Calculated properties

Formula  Space group  System  Functional  Remark  Result
Sc4Au3Sn  R-3m  -  r2SCAN  -  formation energy -0.81 eV per atom
CuBSSe  I2_12_12_1  Al at the B position, 1 in 10  r2SCAN  -  theoretical widest gap near the Fermi level 1.872 eV; theoretical gap between filled and empty levels 1.872 eV
Tl2Se5  -  (010) film, about 12 Å thick, with Te for the outermost Se  HSE06  -  theoretical smallest direct gap 0.883 eV
Ac4CoCl5  Immm  -  HSE12s  -  theoretical band gap 0.00 eV
PtPd2Cu9  P4/mmm  neutral vacant Cu site (site 2 of 4), 48-atom cell  HSE06  -  density of states within about 0.4 eV of the Fermi level 0.241 states/eV per atom
SrCu3O4  Pm-3n  neutral F interstitial, 32-atom cell, from the pure elements  vdW-DF-cx  doubtful: it includes the strain energy of another functional's geometry  formation energy -0.50 eV
HfPt2Si2  I4/mmm  neutral vacant Hf site, 25-atom cell  r2SCAN  -  density of states within about 0.4 eV of the Fermi level 0.501 states/eV per atom
Ba4Mg3  I4/mmm  -  MACE-MPA-0 (machine-learned potential)  without LO-TO splitting  highest zone-center phonon 173 cm⁻¹
wurtzite-derived beryllium silicon nitride  -  B at the Si position, 1 in 16  r2SCAN  -  lattice constant a 4.953 Å; lattice constant b 5.716 Å; lattice constant c 4.653 Å; mean distance from the doped site to its 4 nearest neighbours 1.621 Å; change in volume per atom -1.222 %
Ta2Pd (110)  Fmmm  13.8 Å film  r2SCAN  -  surface energy 2.60 J/m²
1T-palladium diselenide  P-3m1  2D sheet, 4 layers  r²SCAN+D3(BJ)  -  mean distance to the nearest neighbour 2.514 Å; height between the outermost atoms 17.43 Å; mean spacing of the layers 4.939 Å
TiWMoAl9  Fmm2  Zn substituting for Al (next to 8 Al, 1 Mo, 1 Ti and 2 W), 1 in 27  PBEsol  -  density of states within about 0.4 eV of the Fermi level 0.332 states/eV per atom
Zn8CdSe9  Cm  middle pair  SCAN+rVV10  doubtful: it includes the strain energy of another functional's geometry  interaction energy of the pair (negative for attraction) -0.053 eV
Zr2IrP  P21/m  -  PBEsol  without LO-TO splitting  highest zone-center phonon 306 cm⁻¹
TaTi4WRu6  Imm2  -  r²SCAN+rVV10+SOC  doubtful: it includes the strain energy of another functional's geometry  energy of mixing from Ta5WRu6 and Ti5WRu6 in the Immm structure 25.66 meV/atom
SrPd4In  F-43m  neutral Sr on the In site, 24-atom cell, from the pure elements  PBEsol  -  formation energy -0.65 eV
InGaAlAs3 (11-20)  P3m1  4.1 Å film  PBEsol+D3(BJ)  doubtful: it includes the strain energy of another functional's geometry  surface energy 0.80 J/m²
Cd5Se2STe2  Imm2  -  SevenNet-l3i5+D3(BJ) (machine-learned potential)  -  shear modulus (Hill average) 12.07 GPa; Young's modulus (Hill average) 33.27 GPa; highest zone-centre vibration of the computed cell 251.4 cm⁻¹; energy of mixing from Cd5S3Te2 and Cd5Se3Te2 in the Imm2 structure 0.399 meV/atom; Poisson's ratio (Hill average) 0.378; longitudinal speed of sound in a polycrystal 3.331 km/s
hexagonal tantalum diboride (10-11)  -  12.4 Å film  v2-sregTM  -  density of states within about 0.2 eV of the Fermi level 0.229 states/eV per atom
Be4SeTe3  P-4m2  As at the Se position, 1 in 8  SevenNet-0 (machine-learned potential)  -  substitution energy 1.29 eV
SrSn3  R-3m  Zr at the Sr position (site 1 of 2), 1 in 8  PBEsol  -  lattice constant a 6.770 Å; lattice constant c 32.87 Å; mean distance from the doped site to its 12 nearest neighbours 3.310 Å; change in volume per atom -2.662 %
HfZr3O8  I-42m  neutral Li interstitial, 24-atom cell  AK13  -  reflectance at 589 nm 13.74 %; refractive index at 589 nm 2.167; extinction coefficient at 589 nm 0.137; refractive index at 193 nm 2.860; extinction coefficient at 193 nm 0.817
CaAu10Ag2  P-1  neutral vacant Ag site, 26-atom cell  PBEsol  -  density of states within about 0.4 eV of the Fermi level 0.269 states/eV per atom
YGaI  P-3m1  2D sheet, 2 layers  r²SCAN+D3(BJ)  -  work function 4.14 eV
Ba2P (001)  Fd-3m  6.6 Å film  WC  doubtful: it includes the strain energy of another functional's geometry  surface energy 0.45 J/m²
Fe3Ni5  R3m  -  EAM (force field)  -  lowest optical phonon at the zone centre (negative if imaginary) 54.71 cm⁻¹
Y5N  R-3m  -  MS-B86bl  -  density of states within about 0.4 eV of the Fermi level 1.102 states/eV per atom
BaTiS4 (110)  C2/c  12.7 Å film  optB86b-vdW  -  theoretical smallest direct gap 1.341 eV
Au4Sn2Bi3  C2/m  -  HSE12s  -  theoretical band gap 0.00 eV
Pt2NiCu3  C2/m  (110) surface, 10.1 Å film  LDA  -  work function 5.12 eV
Hg5ZnTe6  P3m1  Cd at the Hg position (site 3 of 5), 1 in 15  B3LYP  -  theoretical widest gap near the Fermi level 0.369 eV; theoretical gap between filled and empty levels 0.369 eV
HfZrCTe  P6_3mc  -  MS-PBEl  -  density of states within about 0.4 eV of the Fermi level 0.256 states/eV per atom